Simulation summary

1. monoclinic NbSeBr3 [P2/c], V(Br)^{0} (site 3 of 3), periodic cell with 40 atoms: HSE06+D3(BJ) calculated energy gap between occupied and unoccupied states 1.313 eV, cell spin magnetic moment 1 μ_B, largest atomic spin magnetic moment 0.870 μ_B